DFT results

GGA-PBEsol gives AlGaInSb$_3$ [P3m1] ((0001) biaxial strain, ε = -3.6%) a strain energy E$_s$ of 29.11 meV/atom and an average of the two in-plane principal stresses (tension taken as positive) of -4.262 GPa.